Simulation summary

## CsF6NaNi (space group F-43m, #216)
PBEsol results
mean atomic volume: 17 A^3/atom

## cubic perovskite AgF3Mg
WC results
mean atomic volume: 12 A^3/atom